Calculated properties

formula, symmetry, system, method, remark, net unpaired spin inside the atomic Voronoi polyhedron [electrons]
diamond cubic Si, Fd-3m, "Ge on Si's site next to interstitial H, charge 0, spin 1/2, about C3v symmetry, nucleus: Si with 4 Si at 2.34 to 2.36 Å, 5.66 Å from the atom with the most spin, mean of 3 alike", PBEsol on HSE06 geometries, this charge is never the stable one; probably depends on the cell's size, 0.012